Simulation summary

LDA predicts that α-RbN₃ [I4/mcm] (remark: doubtful: it includes the strain energy of another functional's geometry) has a formation energy of -0.4 eV/atom. Measurements on it find a formation enthalpy of -0.29 kJ/mol, or -0.000751 eV/atom. r²SCAN gives Ba2ZnCd3Al2Si2 [C2] a formation energy of -0.3 eV/atom.